- MgCd2PuO6 in R3: r2SCAN+U electrons per atom (filled shells, O 2p) 4.9, band centre from the valence band top (filled shells, O 2p) -2.46 eV
- rhombohedral yttrium manganese bromide (Y7MnBr12) in No. 148: r2SCAN+rVV10 magnetic moment 0.00 μB per atom
- Sc2NiGa8 in P4/mmm: r²SCAN nearest neighbours (Ni–Ga) 2.44 Å, nearest neighbours (Ga–Ga) 2.62 Å, nearest neighbours (Sc–Ga) 2.86 Å
- orthorhombic scandium zinc oxide (Sc3ZnO) in No. 63: r²SCAN states at the Fermi level 0.44 per eV per atom